First-principles data

| Compound | Space group | System | Theory | Result |
|---|---|---|---|---|
| ZnGeCSe | I212121 | at 10 GPa | PBEsol | lattice constant a 4.755 Å; lattice constant b 4.986 Å; lattice constant c 10.31 Å; density 6.225 g/cm³; mean distance to the nearest neighbour 2.044 Å; shortest distance from Ge to its first shell of neighbours 1.907 Å |
| ordered Ga0.75Al0.25N | P3m1 | +2% biaxial strain in the (0001) plane | r²SCAN | volume 11.5 Å³/atom |
| ordered Hf0.5Zr0.5SiO4 | I-4m2 | - | HSE06@PBE | calculated smallest direct gap 7.416 eV |
| NiCo2Cu3 | P-3m1 | - | PBEsol | density of states within about 0.2 eV of the Fermi level 1.001 states/eV per atom; spin polarisation near the Fermi level -68.35 %; largest spin moment on one atom 1.586 μB |